harmonic transition-state theory on r2SCAN+rVV10//rev-vdW-DF2 gives decomposition of adsorbed IrH(CO)3 to adsorbed IrH(CO)2 and adsorbed CO on the Ir(111) surface (remark: the same calculation in rev-vdW-DF2 missed its lab check on barriers) a base-10 logarithm of the forward reaction rate constant in s⁻¹ at 200 °C of 12.5, a base-10 logarithm of the forward reaction rate constant in s⁻¹ at 300 °C of 12.6, a base-10 logarithm of the forward reaction rate constant in s⁻¹ at 400 °C of 12.6 and a log10 of the reverse rate coefficient in s⁻¹ per surface site at 300 °C, for unit coverages of the reacting species of 7.5. harmonic transition-state theory on RPBE//rev-vdW-DF2 gives RhF* → Rh* + F* on I-precovered Rh(111) (4.0 I/nm²) (periodic surface cell of 1.01 square nanometres) (remark: the saddle has no imaginary mode on a rigid slab) a base-10 logarithm of the forward reaction rate constant in s⁻¹ at 200 °C of 6.1, a base-10 logarithm of the forward reaction rate constant in s⁻¹ at 300 °C of 7.1, a base-10 logarithm of the forward reaction rate constant in s⁻¹ at 400 °C of 7.8 and a log10 of the reverse rate coefficient in s⁻¹ per surface site at 300 °C, for unit coverages of the reacting species of 10.2. harmonic transition-state theory on RPBE//rev-vdW-DF2 predicts that CH3CHOH* → CH3CHO* + H* on Mo(110) has a base-10 logarithm of the forward reaction rate constant in s⁻¹ at 200 °C of 7.6, a base-10 logarithm of the forward reaction rate constant in s⁻¹ at 300 °C of 8.5, a base-10 logarithm of the forward reaction rate constant in s⁻¹ at 400 °C of 9.2 and a log10 of the reverse rate coefficient in s⁻¹ per surface site at 300 °C, for unit coverages of the reacting species of -2.6. harmonic transition-state theory on RPBE//rev-vdW-DF2 predicts that the reaction N2H4* → NH2NH* + H* on Ru(0001) precovered with 0.6 cymene per nm² (1.59 nm² cell, cymene: p-cymene) has a base-10 logarithm of the forward reaction rate constant in s⁻¹ at 200 °C of 6.9, a base-10 logarithm of the forward reaction rate constant in s⁻¹ at 300 °C of 8.0, a base-10 logarithm of the forward reaction rate constant in s⁻¹ at 400 °C of 8.8 and a log10 of the reverse rate coefficient in s⁻¹ per surface site at 300 °C, for unit coverages of the reacting species of 1.7. harmonic transition-state theory on r2SCAN+rVV10//rev-vdW-DF2 gives *Mo(NH3)F4 → *MoF4 + *NH3 on β-Mo2N(001) (Mo/N-terminated) (remark: the same calculation in rev-vdW-DF2 missed its lab check on barriers; may include the slab's own magnetism; the barrier may be too low, as DFT didn't follow the whole path) a base-10 logarithm of the forward reaction rate constant in s⁻¹ at 200 °C of 0.8, a base-10 logarithm of the forward reaction rate constant in s⁻¹ at 300 °C of 2.8 and a base-10 logarithm of the forward reaction rate constant in s⁻¹ at 400 °C of 4.3. harmonic transition-state theory on r2SCAN+rVV10//rev-vdW-DF2 predicts that the reaction Sc(Cp)* + H* → Sc* + CpH* on Al/Sc-terminated Al3Sc(111) (remark: the same calculation in rev-vdW-DF2 missed its lab check on barriers; the saddle is only one stage's, and another may be higher; DFT didn't follow the whole path) has a 200 °C forward rate constant per site at unit coverages, log10(k/s⁻¹) of -22.1, a 300 °C forward rate constant per site at unit coverages, log10(k/s⁻¹) of -16.1, a 400 °C forward rate constant per site at unit coverages, log10(k/s⁻¹) of -11.9 and a log10 of the reverse rate coefficient in s⁻¹ per surface site at 300 °C, for unit coverages of the reacting species of 5.8. harmonic transition-state theory on optB88-vdW//rev-vdW-DF2 gives the splitting of surface-bound BH2N(C(CH3)(NCH3))(CH3) into surface-bound BHN(C(CH3)(NCH3))(CH3) and one hydrogen adatom on the (111) face of copper (remark: the same calculation in rev-vdW-DF2 missed its lab check on barriers) a base-10 logarithm of the forward reaction rate constant in s⁻¹ at 200 °C of 5.9, a base-10 logarithm of the forward reaction rate constant in s⁻¹ at 300 °C of 7.3, a base-10 logarithm of the forward reaction rate constant in s⁻¹ at 400 °C of 8.2, a log10 of the reverse rate coefficient in s⁻¹ per surface site at 300 °C, for unit coverages of the reacting species of 11.0 and a log10 of the reaction probability per gas-surface collision at 300 °C of -1.7. harmonic transition-state theory on RPBE//rev-vdW-DF2 predicts that the formation of BHN(C(CH3)(NCH(CH3)2))(CH(CH3)2)* and H* from BH2N(C(CH3)(NCH(CH3)2))(CH(CH3)2)* on the (0001) surface of cobalt (remark: the reactant is unbound in this method, so this means little) has a base-10 logarithm of the forward reaction rate constant in s⁻¹ at 200 °C of 4.1, a base-10 logarithm of the forward reaction rate constant in s⁻¹ at 300 °C of 5.5 and a base-10 logarithm of the forward reaction rate constant in s⁻¹ at 400 °C of 6.6. harmonic transition-state theory on rev-vdW-DF2 gives the reaction SiClF2* → SiClF* + F* on Mo/Si-terminated tetragonal MoSi2(110) (remark: this method missed its lab check on barriers) a base-10 logarithm of the forward reaction rate constant in s⁻¹ at 200 °C of 3.7, a base-10 logarithm of the forward reaction rate constant in s⁻¹ at 300 °C of 5.3, a base-10 logarithm of the forward reaction rate constant in s⁻¹ at 400 °C of 6.4 and a log10 of the reverse rate coefficient in s⁻¹ per surface site at 300 °C, for unit coverages of the reacting species of 11.4. harmonic transition-state theory on r2SCAN+rVV10//rev-vdW-DF2 predicts that loss of one H atom from adsorbed CH4 to the surface, forming CH3* and H*, on Si-terminated CoSi2(111) (remark: the same calculation in rev-vdW-DF2 missed its lab check on barriers; the barrier may be too low, as DFT didn't follow the whole path) has a base-10 logarithm of the forward reaction rate constant in s⁻¹ at 200 °C of -1.5, a base-10 logarithm of the forward reaction rate constant in s⁻¹ at 300 °C of 0.4, a base-10 logarithm of the forward reaction rate constant in s⁻¹ at 400 °C of 1.7, a log10 of the reverse rate coefficient in s⁻¹ per surface site at 300 °C, for unit coverages of the reacting species of -0.2 and a log10 of the reaction probability per gas-surface collision at 300 °C of -10.7. harmonic transition-state theory on rev-vdW-DF2 predicts that the decomposition of chemisorbed or physisorbed C2H5 to surface-bound C2H4 and H on Co/Si-terminated CoSi(100) (remark: this method missed its lab check on barriers) has a base-10 logarithm of the forward reaction rate constant in s⁻¹ at 200 °C of 7.1, a base-10 logarithm of the forward reaction rate constant in s⁻¹ at 300 °C of 8.2, a base-10 logarithm of the forward reaction rate constant in s⁻¹ at 400 °C of 8.9 and a log10 of the reverse rate coefficient in s⁻¹ per surface site at 300 °C, for unit coverages of the reacting species of 7.7. harmonic transition-state theory on r2SCAN+rVV10//rev-vdW-DF2 gives the dissociation of adsorbed NH into adsorbed H and N on Al-terminated RuAl(100) (remark: the same calculation in rev-vdW-DF2 missed its lab check on barriers) a base-10 logarithm of the forward reaction rate constant in s⁻¹ at 200 °C of -1.9, a base-10 logarithm of the forward reaction rate constant in s⁻¹ at 300 °C of 0.7, a base-10 logarithm of the forward reaction rate constant in s⁻¹ at 400 °C of 2.6 and a log10 of the reverse rate coefficient in s⁻¹ per surface site at 300 °C, for unit coverages of the reacting species of 4.0. harmonic transition-state theory on r2SCAN+rVV10//rev-vdW-DF2 gives CH2N* → CH2* + N* on W(110) (remark: the same calculation in rev-vdW-DF2 missed its lab check on barriers) a base-10 logarithm of the forward reaction rate constant in s⁻¹ at 200 °C of 5.0, a base-10 logarithm of the forward reaction rate constant in s⁻¹ at 300 °C of 6.4, a base-10 logarithm of the forward reaction rate constant in s⁻¹ at 400 °C of 7.5 and a log10 of the reverse rate coefficient in s⁻¹ per surface site at 300 °C, for unit coverages of the reacting species of -3.4.